Simulation summary

| compound | symmetry | method | V/N [Å³/atom] |
|---|---|---|---|
| IrTeSe2 | No. 1 | r2SCAN | 24.4 |